DFT results

GGA-PBEsol gives monoclinic ordered CoAs0.5Sb0.5 (Cm) a lattice parameter along the a axis of 6.302 angstrom, a b lattice parameter of 10.96 angstrom, a c of 5.102 angstrom, a ρ of 8.894 g/cc, a mean distance to the closest neighbouring atom of 2.355 angstrom and an angle β between the conventional lattice vectors a and c of 90.79 deg.
GGA-PBE predicts that cubic CaHF (F-43m) has a lattice parameter along the a axis of 5.472 angstrom, a ρ of 2.436 g/cc, a mean distance to the closest neighbouring atom of 2.369 angstrom and a minimum interatomic distance of 2.369 angstrom.